First-principles data

At the DFT (r2SCAN) level, Ba3Si3ON5Cl (space group No. 9) shows an electron mass (normal to the bc plane) of 0.60 m_e, an electron mass (along b) of 0.64 m_e and an electron mass (along c) of 0.79 m_e.

According to DFT (r2SCAN), YMnRu (space group No. 74) (remark: metallic, and in good metals electrons carry most of the heat) has a bulk over shear modulus of 3.29, a longitudinal sound speed of 4.58 km/s, a transverse sound speed of 2.13 km/s, a mean sound speed of 2.40 km/s, a Debye temperature of 272 K and a minimum lattice thermal conductivity of 0.71 W/(m K).

At the DFT (r2SCAN) level, V2Rh3 (space group No. 71) shows a states at the Fermi level of 0.94 per eV per atom.

According to r2SCAN+rVV10, TlLaP2Se6 (space group No. 14) has an electron effective mass of 1.90 m_e.